First-principles data

When Ge on Ga's site next to a vacancy of Ga in wurtzite GaN in P63mc (charge +1, spin 3/2, about C1 symmetry, nucleus: Ga with 4 N at 1.92 to 1.97 Å, 5.18 Å from the atom with the most spin) is calculated with PBEsol on HSE06 geometries (remark: the ground state is unsure; the isotropic part lacks core polarization), the gallium-69 contact hyperfine constant is -31.2 MHz and the axial hyperfine coupling constant b of ⁶⁹Ga (with A∥ = a + 2b) is -0.63 MHz.

When Sn on In's site next to a vacancy of Zn in InGaZnO4 in P2/m (Ga and Zn ordered in rows, charge 0, spin 1/2, on the In site with 6 O at a mean 2.19 Å, about C1 symmetry, nucleus: Ga with 5 O at 1.86 to 2.17 Å, 1.89 Å from the atom with the most spin) is calculated with DD-PBE0 on HSE06 geometries (remark: this charge is never the stable one; the isotropic part lacks core polarization), the gallium-69 contact hyperfine constant is -98.4 MHz and the axial hyperfine coupling constant b of ⁶⁹Ga (with A∥ = a + 2b) is -1.02 MHz.

When N on O's site next to interstitial H in β-Ga2O3 in C2/m (charge +1, spin 1/2, on the O site with 3 Ga at a mean 1.87 Å, about C1 symmetry, nucleus: Ga with 4 O at 1.81 to 1.88 Å, 3.4 Å from the atom with the most spin) is calculated with PBEsol on HSE06 geometries (remark: this charge is never the stable one; the isotropic part lacks core polarization), the gallium-69 contact hyperfine constant is -9.66 MHz and the axial hyperfine coupling constant b of ⁶⁹Ga (with A∥ = a + 2b) is 0.46 MHz.